Formula, Space group, System, Functional, Remark, ΔEf [eV per atom], measured
Pd2Co3NiO6, "C2/m, No. 12", -, optB86b-vdW, doubtful: it includes the strain energy of another functional's geometry, -1.04, -
Al6P2As3Sb, "Cm, No. 8", -, SCAN, doubtful: it includes the strain energy of another functional's geometry, -0.55, -
Pt3Pd3SiGe2, "P-6, No. 174", -, DFT-PBEsol, -, -0.59, -
InAl3O6, "R3, No. 146", -, PBE+D3(BJ), doubtful: it includes the strain energy of another functional's geometry, -2.65, -
TiIrO4, "Cmmm, No. 65", -, DFT-PBE, -, -1.85, -
InGaSSe, "R3m, No. 160", "two-dimensional (2D) nanosheet, 1-layer slab", r2SCAN+D3(BJ), -, -0.65, -
Mg3SSe2, "I-4m2, No. 119", -, PBE+D3(BJ), doubtful: it includes the strain energy of another functional's geometry, -1.26, -
BiSbSeTe2, "R3m, No. 160", "two-dimensional (2D) nanosheet, 1-layer slab", PBEsol+D3(BJ)+SOC, doubtful: it includes the strain energy of another functional's geometry, -0.06, -
CoAl4, I4/m, -, DFT (LDA), doubtful: it includes the strain energy of another functional's geometry, -0.18, CoAl4 (γ): formation enthalpy -161 kJ/mol
Sb4SeS3I4, "Pm, No. 6", -, SevenNet-0+D3(BJ) (machine-learned potential), -, -0.54, -
Hf2ZrAl, "Pmm2, No. 25", -, WC, doubtful: it includes the strain energy of another functional's geometry, -0.16, -
GaAl4As4Sb, "R3m, No. 160", -, DFT-PBE, doubtful: it includes the strain energy of another functional's geometry, -0.38, -